Simulation summary

According to DFT (LDA), HfNbS4 (P2/m) has an electronic density of states near the Fermi level (within about 0.2 eV) of 0.390 states/eV per atom.
According to MACE-MPA-0 (machine-learned potential), Li3AlGa2O6 (C2/m) has an E_f of -2.17 eV atom⁻¹.
According to PBE+D2, a 2D sheet of arsenic(III) oxide (As2O3) (Fdd2) (3 layers) has a cleavage energy Ecl of 0.22 J/m2.
At the WC level, CaAgP (P-62m) shows a calculated Eg of 0.00 eV.
According to PBE+D3(BJ), a 2D sheet of TiSSe (P63mc) (4 layers) has an average nearest-neighbor distance of 2.452 Å, a vertical distance between the top and bottom atoms of 20.61 Å and an avg. interlayer spacing of 5.870 Å.
According to DFT (PBEsol), nickel monoaluminide (NiAl) (R-3m) has an electronic density of states near the Fermi level (within about 0.2 eV) of 0.397 states/eV per atom and a mean Fermi velocity ⟨vF⟩ of 6.344 10⁵ m/s.
At the PW91 level, a (1 1 0)-oriented antifluorite lithia surface (14.7 Å film) (remark: doubtful: it includes the strain energy of another functional's geometry) shows a γ_surf of 0.92 J/m2.
At the PBE+D3(BJ) level, a 2D sheet of TiSnSSe3 (Cm) (2 layers) shows an average nearest-neighbor distance of 2.542 Å, a vertical distance between the top and bottom atoms of 9.198 Å and an avg. interlayer spacing of 5.990 Å.
According to DFT (r2SCAN), an antimony-on-magnesium substitution in MgCd2Se3 (P21) (1 in 4) has a calculated largest Eg near the Fermi energy of 0.394 eV and a calculated occupied-unoccupied gap of 0.384 eV.
According to DFT (r2SCAN), SrZn5 (P6/mmm) has an electronic density of states near the Fermi level (within about 0.4 eV) of 0.353 states/eV per atom.
According to DFT (PBE), the (100) surface of MoNi3 (Pmmn) (8.3 Å film) has a work function Φ of 4.98 eV.
At the WC level, B2 NiMn (Pm-3m) shows an electronic density of states near the Fermi level (within about 0.4 eV) of 0.808 states/eV per atom, a spin polarisation of the electronic states near the Fermi level of -39.40 % and a largest on-site spin moment of 3.366 μ_B.
According to DFT (PBE), a (11-20)-oriented L11 PtCo surface (4.1 Å film) has an average nearest-neighbor distance of 2.504 Å, a distance between the top and bottom atomic planes of the slab of 2.654 Å and a min. internuclear distance of 2.286 Å.
According to HSE03, Al6Sb5P (Cm) (remark: doubtful: it includes the strain energy of another functional's geometry) has an energy relative to the composition-weighted average of AlP and AlSb in their F-43m forms of 26.77 meV per atom.
At the DFT (PBE) level, a neutral hafnium vacancy in HfIr3 (Pm-3m) (32-atom cell) shows an electronic density of states near the Fermi level (within about 0.4 eV) of 0.874 states/eV per atom.
According to rVV10, HfTaNb2C4 (P4mm) has an electronic density of states near the Fermi level (within about 0.4 eV) of 0.318 states/eV per atom.
At the PW91 level, a (0 1 0)-oriented In2Ga2AlAs5 surface (Cm) (8.2 Å film) shows a VBM depth below vacuum of 4.97 eV.
According to PBE0, InGa2As3 (Cm) has a calculated Eg of 1.56 eV.
According to rev-vdW-DF2, A15 Nb3Ir has an electronic density of states near the Fermi level (within about 0.4 eV) of 0.770 states/eV per atom.
According to DFT (PBE), a (0 0 1)-oriented rock-salt zirconium mononitride surface (4.6 Å film) has a work function Φ of 2.42 eV. As measured, ZrN (Fm-3m) has a work function of 3.9 eV.
At the DFT (r2SCAN) level, CaCu5-type LaCu5 (P6/mmm) shows an a of 5.146 Å and a lattice constant c of 4.074 Å. In experiments on LaCu5 (P6/mmm), a = 5.18, c = 4.13 Å (D2d).
At the PW91+SOC level, gold (Au) (Fm-3m) shows an electronic density of states near the Fermi level (within about 0.4 eV) of 0.330 states/eV per atom.
At the DFT (PBEsol) level, the (100) surface of PdSn (Pnma) (9.1 Å film) shows a γ_surf of 1.37 J/m2.
According to MACE-MPA-0 (machine-learned potential), Nb3In (Pm-3n) has an aggregate compressional wave velocity VP of 4.647 km s⁻¹, a speed of sound (shear waves, polycrystal) of 2.496 km s⁻¹ and a Debye temperature from elastic constants of 311.4 K.